First-principles data

CuCo2O4 [Fd-3m], neutral Co vacancy, 28-atom cell by r²SCAN → density of states within about 0.4 eV of the Fermi level 0.518 states/eV per atom, spin polarisation near the Fermi level -55.63 %, net spin moment of the cell 6.999 μB, largest spin moment on one atom 0.552 μB
Au9Sn [C2/m, monoclinic], (010) surface, 4.2 Å slab by r²SCAN → density of states within about 0.2 eV of the Fermi level 0.360 states/eV per atom
O2Sr [C2/c, monoclinic], (010) surface, 3.8 Å slab by GGA-PBEsol → electron affinity 1.77 eV
AlAs2In3P2 [C2, monoclinic], neutral indium self-interstitial, 32-atom supercell, elemental reference states by r²SCAN (remark: doubtful) → defect formation energy 3.97 eV
Al6Au3Sr2 [P31m, trigonal] by r2SCAN+rVV10 → density of states within about 0.4 eV of the Fermi level 0.390 states/eV per atom
AuLaPdSn2 [P4/nmm, tetragonal], (100) surface, 6.9 Å slab by r²SCAN → surface energy 1.01 J/m2
GaNi5Se2 [I4/mmm, tetragonal], free-standing 2D crystal, 2-layer by rVV10 → density of states within about 0.2 eV of the Fermi level 0.547 states/eV per atom
Ca3Ge2In3Rh, thin film exposing the (10-10) face, approximately 13 Å thick, indexed in the ordered unit cell, with Ba on the outermost Ca sites by LDA → work function 1.85 eV
ilmenite LiNbO3 by r2SCAN+D3(BJ) → calculated widest gap near the Fermi level 4.427 eV, calculated gap between filled and empty levels 4.427 eV; vs experimental value: LiNbO3 (trigonal, R3c): band gap = 4.0 eV
MgAgZn2 [I-4m2], (100) surface, 6.1 Å film by HSE → density of states within about 0.2 eV of the Fermi level 0.326 states/eV per atom
PdFeTe2 [P-3m1] by HSE03 → net moment 0.71 μB/atom
AlAsB3PSb2 [Pm, monoclinic] by r²SCAN → volume 17.7 Å³/atom